{"compound": "MoS2, 6 layers, AbA CaC AbA BcB CaC AbA stacking", "system": "atomic planes listed from the bottom, A/B/C for anions and a/b/c for cations", "method": "r2SCAN+rVV10", "lattice parameter fixed to that of the isolated monolayer [Å]": 3.171, "change in electrostatic potential from the bottom vacuum to the top vacuum [mV]": -168.8, "2D electric polarization along the upward surface normal [pC/m]": -1.495}
{"compound": "gaseous Zr(OMe)4(SMe2)⁻", "system": "doublet, anion of: (dimethyl sulfide)tetramethoxozirconium", "method": "ωB97X-D3(BJ)", "remark": "more diffuse functions might bind the anion more; the ion is at best metastable", "highest Hirshfeld spin population on any one OMe ligand": 0.09, "Hirshfeld spin population on the dimethyl sulfide ligand": 0.20}
{"compound": "ordered Hf0.5Zr0.5O2", "space_group": "#7", "system": "pair made of nitrogen incorporated on the oxygen sublattice and lanthanum incorporated on the hafnium sublattice (N_O–La_Hf), polar orthorhombic phase, Hf and Zr in alternate (001) planes, charge +2, on the O site with 2 Hf at 2.12 to 2.24 Å and 2 Zr at 2.15 to 2.26 Å, atom: O with 1 Hf at 2.08 Å, 2 Zr at 2.12 to 2.22 Å, 1 La at 2.48 Å and 1 N at 2.66 Å, 2.5 Å from the defect", "method": "HSE06 ΔSCF on r2SCAN geometries", "remark": "such values missed their lab check", "O 1s core-level shift relative to the same site in the perfect crystal [eV]": 0.33, "O 1s core-level binding energy shift relative to the average over O sites in the perfect crystal [eV]": 0.57}
{"compound": "amorphous InZnO_x (In/Zn = 5/1)", "system": "In atom (with a share of the trapped electrons; neighbours O at 2.06, 2.11, 2.20 and 2.21 Å; nearest metal Zn at 3.06 Å; 2.06 Å from the defect) at an O vacancy (charge 0; the missing O was bonded to 3 In and 1 Zn; nearest metals In at 2.1 Å, Zn at 2.1 Å, In at 2.1 Å, In at 2.4 Å and In at 3.8 Å)", "method": "HSE06 ΔSCF on r2SCAN geometries", "remark": "not checked against measurements; a learned potential made the glass; it may ionize in a larger cell", "In 3d binding energy relative to the average for indium in the defect-free film [eV]": -0.59}
{"compound": "diffusion of the pair of substitutional Cu and a vacancy on Si sites along the (211) twin boundary in C11b MoSi2", "method": "RPBE", "remark": "not checked against measurements", "Em along [1-20] [eV]": 1.41, "Em along [21-5] [eV]": 1.60, "migration barrier along the easiest direction, referenced to bulk [eV]": 0.92}
{"compound": "α-cristobalite SiO2(101) surface with 4.9 Cl atoms per nm²", "system": "recoil ejection of Si from the surface, kick along the outward normal to the Si atom, which has 4 Si-O bonds to the surface and lies 3.37 Å below the highest atom, 1.63 nm² cell at 0 K, one trajectory after a recoil of 28.59 eV, the departing fragment being the kicked atoms with any ligands that hung on them, less any that have broken away", "method": "r2SCAN molecular dynamics", "upward displacement of the departing fragment at t = 40.45 fs [Å]": 3.57, "upward displacement of the departing fragment at t = 49.3 fs [Å]": 4.01, "upward displacement of the departing fragment at t = 61.23 fs [Å]": 4.54, "upward displacement of the departing fragment at t = 76.14 fs [Å]": 5.05, "upward displacement of the departing fragment at t = 101 fs [Å]": 5.52, "upward displacement of the departing fragment at t = 132.15 fs [Å]": 6.01}
{"compound": "monoclinic HfO2", "space_group": "P21/c", "system": "Ba on Hf's site next to a vacancy of O, on the O site with 3 Hf neighbours at a mean 2.08 Å, net spin 0 μB at charge -2 and 1 μB at charge -3", "method": "DFT-HSE06", "mass-weighted structural difference ΔQ = (Σ mi ΔR_i²)^½ between charge states -2 and -3 [amu^½ Å]": 2.14, "maximum atomic displacement between charge states -2 and -3 [Å]": 0.11}
{"compound": "aluminum nitride", "system": "pair made of a missing aluminum atom and yttrium incorporated on the aluminum sublattice (V_Al–Y_Al), charge -2, spin 1/2, about Cs symmetry, nucleus: N with 4 Al at 1.88 to 1.91 Å, 2.88 Å from the atom with the most spin, mean of 2 alike", "method": "DFT-HSE06", "¹⁴N HFC principal value Aii (lowest in magnitude) [MHz]": 1.84, "¹⁴N principal hyperfine coupling constant (middle by magnitude) [MHz]": 1.87, "principal ¹⁴N hyperfine coupling constant of largest magnitude [MHz]": 7.13, "core spin-polarisation contribution to the ¹⁴N Fermi contact term [MHz]": -1.56}
{"compound": "chlorine-terminated silicon (111) with one chlorine atom on each outermost silicon atom", "system": "F atom (bonded to Si of the surface; F-surface Si 1.61 Å) of reacted XeF2 (split into Xe (with no bond to the surface) and 2 × F (on Si)), surface coverage 0.87 nm⁻²", "method": "PBEsol ΔSCF on r2SCAN+rVV10 geometries", "remark": "not checked against measurements; other products may be lower", "F 1s core-level shift (CLS) from the line of F bound to Xe in gas-phase XeF2 [eV]": -1.06}
{"compound": "Y on Ru's site in amorphous Ru70Ta30", "system": "mean over sites", "method": "PBEsol on r2SCAN geometries", "remark": "not checked against measurements; a learned potential made the glass; some hops differ from the host atom's; only 1 site gave a value; sites were chosen for an easy hop of the host's atom", "E_bind to an adjacent Ru vacancy (> 0 for attraction) [eV]": 2.08}
{"compound": "gas-phase oxidative addition of H2S to Ru(CO)3 to form RuH(SH)(CO)3", "method": "CCSD(T)//ωB97X-D3(BJ)", "remark": "the same calculation in ωB97M-V missed its lab check on transition metals' reaction enthalpies", "enthalpy change of the reaction at 298 K [kJ/mol]": -195.9}
{"compound": "beta-gallium oxide", "system": "native oxygen interstitial (O_i), overall spin moment 1 μB when the defect charge is +1, 0 μB when it is 0", "method": "HISS", "remark": "this method missed its lab check", "trap level Et − Ev (0/+) [eV]": 1.99, "donor ionization energy (0/+) [eV]": 3.40}
{"compound": "isolated system of one neutral osmium atom and one neutral mercury atom", "system": "classical trajectories on the repulsive branch of the lowest potential curve found, at the stated c.m. energy", "method": "scalar-relativistic CCSD(T)", "remark": "not checked against measurements; less sure, as one determinant describes the pair poorly", "transport cross section at 100 eV [Å²]": 5.85, "transport cross section at 300 eV [Å²]": 3.84}
{"compound": "zinc blende ZnS", "system": "missing sulfur atom (V_S), overall spin moment 1 μB when the defect charge is +1, 0 μB when it is 0", "method": "DD-r2SCAN + one-dimensional multiphonon theory with HSE06 coupling", "remark": "one charge is never the lowest (negative U); one vibration describes it poorly; other routes probably dominate; such values missed their lab check badly, and real capture can be far faster", "direct non-radiative multiphonon capture cross-section for electrons at 300 K, defect initially in charge state +1 [cm²]": 6.3e-18}
{"compound": "Si vacancy plus 3 H near the interface of SiO2 on Si0.75Ge0.25(001) pseudomorphic to Si", "system": "3.5 Å deep in Si0.75Ge0.25, measured from interface 1", "method": "TASK", "remark": "one site in one model; the same calculation in HSE06 missed its lab check", "(0/-1) charge transition level above the VBM of Si0.75Ge0.25 [eV]": 0.42}
{"compound": "cadmium telluride", "system": "pair made of a hydrogen interstitial defect and phosphorus incorporated on the tellurium sublattice (H_i–P_Te), charge 0, C3v symmetry, local vibrational mode: the 4th highest of 4", "method": "DFT-r2SCAN", "remark": "the structure may be metastable in r2SCAN", "KE(defect P)/KE(mode)": 0.72, "squared amplitude of the normalized mass-weighted eigenvector on a Cd atom 2.54 Å from the defect P, largest of 3 such values": 0.07, "2nd largest fractional contribution to the mode kinetic energy among the 3 Cd neighbours 2.54 Å away from the P of the defect": 0.07, "mode KE fraction on one Cd at 2.54 Å from defect P (3rd highest of 3 values)": 0.07, "KE(defect H)/KE(mode)": 0.02, "angle between ⟨111⟩ and the displacement of the defect P atom [deg]": 0}